First-principles data

r²SCAN run on tetragonal VNb2CN2 (space group I4/mmm), neutral antisite Nb on the vanadium sublattice, cell size N_atoms = 30 finished: DOS near EF (about ±0.4 eV) = 0.477 states/eV per atom
GGA-PBEsol run on tetragonal GaSb (space group P4/mmm), (110) surface, film thickness 11.6 Å finished: DOS near EF (about ±0.2 eV) = 0.455 states/eV per atom
PBE+U run on rutile TiO2 (space group P42/mnm), (100) surface, 11.5 Å film finished: CBM depth below vacuum = 5.1 eV; vs expt.: TiO2 (rutile, P42/mnm): electron affinity 3.9 eV (approximate)
GGA-PBE run on rocksalt KCl, Se-on-Cl substitution, 1-in-16 replacement (remark: doubtful: it includes the strain energy of another functional's geometry) finished: substitution energy = 3.5 eV
r²SCAN run on pyrite-type PtSb2, Bi-on-Sb substitution, x_Bi = 6.25% finished: length of lattice vector a = 6.519 Å, mean dopant-site bond length (CN = 4) = 2.788 Å, ΔV/V (per-atom volumes) = 0.826 %
LDA run on As (space group Cmce), sheet, 3 layers (remark: doubtful) finished: work function φ = 4.3 eV; vs expt.: As (R-3m): work function 3.75 eV (flagged relatively uncertain, photoemission)
GGA-PBEsol run on trigonal Zn2CdS2Se (space group P3m1) finished: length of lattice vector a = 3.958 Å, unit cell dimension c = 9.768 Å
GGA-PBEsol run on monoclinic InAlGaB5N8 (space group Pm) finished: bulk modulus K = 235 GPa